Computed values

scandium carbide (Sc$_2$C) in R$\bar{3}$m, rhombohedral / DFT (PBEsol) / bulk modulus: 83 GPa
In$_3$P$_2$As in Imm2, orthorhombic / DFT (PBEsol) / bulk modulus: 63 GPa
scandium hafnium tantalum oxide (Sc$_2$HfTaO) in P4/mmm, tetragonal / DFT (PBEsol) / bulk modulus: 136 GPa
Ca$_3$BrCl$_5$ in Amm2, orthorhombic / PET-OMat-S (machine-learned potential) / bulk modulus: 29 GPa
TiRhCu2Al8 in P422 / DFT (PBEsol) / bulk modulus: 107 GPa
Ca$_4$Pt$_2$FeNiN$_2$ in I4/mmm, tetragonal / DFT (PBEsol) / bulk modulus: 92 GPa
palladium gallium fluoride (PdGa$_2$F$_6$) in Fm$\bar{3}$m, cubic / DFT (PBEsol) / bulk modulus: 25 GPa
La2YScO6 in P1 / MACE-MPA-0 (machine-learned potential) / bulk modulus: 122 GPa
HfZrGe$_2$As$_2$ in P4mm, tetragonal / MACE-MPA-0 (machine-learned potential) / bulk modulus: 113 GPa
LaRuCoB2 in I-4m2 / PET-OMat-S (machine-learned potential) / bulk modulus: 117 GPa
vanadium titanium tungsten silicide (VTiWSi$_6$) in P2, monoclinic / PET-OMAD-S (machine-learned potential) / bulk modulus: 175 GPa
lanthanum ruthenium gallium carbide (LaRu$_2$Ga$_2$C) in P4/mmm, tetragonal / PET-OMAD-S (machine-learned potential) / bulk modulus: 146 GPa
Cs$_2$KNa$_3$H$_4$F$_2$ in C2, monoclinic / DFT (PBEsol) / bulk modulus: 20 GPa
manganese chromium aluminum boride (MnCrAlB$_2$) in C2/m, monoclinic / r2SCAN meta-GGA / bulk modulus: 250 GPa
V-Ag-Ga compound V$_2$AgGa in P4/mmm, tetragonal / MACE-MPA-0 (machine-learned potential) / bulk modulus: 141 GPa
yttrium scandium aluminum nitride (YSc$_2$AlN$_4$) in Pm, monoclinic / DFT (PBEsol) / bulk modulus: 148 GPa
gold niobium telluride (Au$_3$NbTe$_4$) in P$\bar{4}$3m, cubic / PET-MAD-S 1.6 (machine-learned potential) / bulk modulus: 34 GPa
Mg$_3$HfTi$_2$Ir$_3$Ga$_3$ in Imm2, orthorhombic / MACE-MPA-0+D3(BJ) (machine-learned potential) / bulk modulus: 187 GPa
Rb$_4$Sn$_3$GeSb$_2$Bi$_2$ in Cm, monoclinic / PET-OMat-S+D3(BJ) (machine-learned potential) / bulk modulus: 23 GPa
magnesium bismuth oxide (MgBi$_2$O$_6$) in P$\bar{3}$1m, trigonal / DFT (PBEsol) / bulk modulus: 102 GPa
magnesium titanium boride (MgTi$_2$B$_6$) in P6/mmm, hexagonal / DFT (PBEsol) / bulk modulus: 224 GPa
Sr$_4$Mg$_4$Si$_3$Ge in Pm, monoclinic / PET-OMAD-S (machine-learned potential) / bulk modulus: 42 GPa
nickel aluminum germanide (Ni$_2$Al$_2$Ge) in P$\bar{3}$m1, trigonal / DFT (PBEsol) / bulk modulus: 149 GPa
CdHgZn$_2$TeSe$_3$ in Cm, monoclinic / DFT (PBEsol) / bulk modulus: 54 GPa
HfSn$_2$S$_5$Se in P3m1, trigonal / rVV10 / bulk modulus: 37 GPa
tantalum titanium silicide (TaTiSi$_2$) in Pmn2$_1$, orthorhombic / PET-MAD-S 1.6 (machine-learned potential) / bulk modulus: 168 GPa
SnZrI5Cl in P1 / r2SCAN meta-GGA / bulk modulus: 13 GPa
In$_4$Al$_3$P$_6$As in Cm, monoclinic / PET-MAD-S 1.6 (machine-learned potential) / bulk modulus: 69 GPa
FeRuSi2 in P4/mmm / r2SCAN meta-GGA / bulk modulus: 267 GPa
yttrium indium aluminum nitride (YIn$_2$AlN$_4$) in I$\bar{4}$, tetragonal / PET-OMAD-S (machine-learned potential) / bulk modulus: 139 GPa
Pt-Ag compound Pt$_7$Ag in Fm$\bar{3}$m, cubic / N12 / bulk modulus: 241 GPa
zirconium copper sulfide (ZrCu$_3$S$_4$) in P$\bar{4}$3m, cubic / DFT (PBEsol) / bulk modulus: 37 GPa